First-principles data

Task: estimate the PBEsol on rescaled r2SCAN geometries result for a free-standing (110) slab, 0.95 nm thick, of ScAl (space group Pm-3m, no. 221) (4 atomic layers) (remark: this method missed its lab check on elements' work functions).
Answer: work function Φ 3.52 eV

Q: What does r2SCAN ΔSCF on r2SCAN+rVV10 geometries give for a surface Hf atom (bonded to 8 O; 2.1 Å below the adsorbate-free surface's top heavy atom) beside reacted F2 (split into 2 × F (on Hf)) on hydroxylated (-111) surface of monoclinic HfO₂ (2.3 terminal OH/nm², 2.3 bridging OH/nm², 2.3 H₂O/nm²) (coverage 0.76 per nm²) (remark: its lab check passed, but had no case like this; other products may be lower; less sure for a transition metal in a compound)?
A: The Hf 4f7/2 binding energy shift relative to the substrate peak is 0.18 eV, the initial-state term of ΔE_B(Hf 4f7/2) relative to the substrate line is 0.09 eV and the screening component of the substrate-referenced hafnium 4f7/2 binding-energy shift is 0.09 eV.

Q: What does PBEsol ΔSCF on r2SCAN+rVV10 geometries give for a surface Ga atom (bonded to H and 3 N; 0.1 Å above the adsorbate-free surface's top heavy atom) beside reacted SiH3(NiPr2) (split into C6H16NSi (on Ga and N) and H (on Ga)) on bare (10-10) face of GaN (coverage 1.01 per nm²) (remark: its lab check passed, but had no case like this; its calibration, in a metal, may not carry over; other products may be lower)?
A: The Ga 2p3/2 binding energy (referenced to the vacuum level of the adsorbate-free surface, calibrated to one measured line) is 1121.93 eV.

Q: What does r2SCAN+rVV10//rev-vdW-DF2 give for the reaction HI* → H* + I* on Ru/Si-terminated CsCl-type RuSi(110) precovered with 5.1 I per nm² (0.97 nm² cell) (remark: the same calculation in rev-vdW-DF2 missed its lab check on clean surfaces' barriers; any barrier to entering the layer is left out)?
A: The TS energy vs. gas-phase reactant is -0.24 eV.

Q: What does ωB97M-V/SMD//B3LYP-D4 with no outer waters give for aqueous [VO(C6H4O2)(OH)2(H2O)]⁻ (distorted octahedral, singlet, ligand bound by 2 phenolic O; ligand, in any protonation state: catecholate)?
A: The lowest Wiberg bond order from V to the ligand's phenolic O is 0.56, the highest Wiberg bond order from V to the ligand's phenolic O is 0.58, the V–oxo Wiberg bond index is 1.96, the smallest V–O(hydroxide) Wiberg bond index (WBI) is 0.82, the highest Wiberg bond index (WBI) between V and a hydroxide ligand is 0.84 and the WBI(V–OH₂) is 0.06.

Q: What does HSE06-D3(BJ) on r2SCAN+rVV10 geometries give for a single C atom interacting with a perfect free-standing monolayer of 1H-WSe₂ (where it lands)?
A: The total spin magnetic moment is 2 μ_B and the calculated Γ-point band gap (81-atom sheet supercell) is 1.27 eV.

Task: estimate the LAK on r2SCAN geometries result for an O atom (bonded to 3 Ga; 3.97 Å from the defect) (the higher in coupling of 2 such) at an O vacancy holding one H (charge -1; as H on metal; the missing O was bonded to 3 Ga; nearest metals Ga at 1.7 Å, Ga at 1.9 Å, Ga at 2.1 Å, Ga at 3.1 Å and Ga at 3.3 Å) in am-Ga₂O₃ (remark: such values missed their lab check; a learned potential made the glass; metals trap two of the electrons; includes a lasting rearrangement of the glass).
Answer: NQCC C_Q for ¹⁷O 5.34 MHz

Task: estimate the r2SCAN+rVV10 on r2SCAN geometries result for an extra Co atom in amorphous Hf2Si2O5N2 (charge +1, Fermi level at mid-gap, mean over cells' lowest sites) (remark: not checked against measurements; a learned potential made the glass).
Answer: formation energy in the Co-rich limit (bulk Co reference) 1.28 eV and insertion energy relative to an isolated Co atom -3.61 eV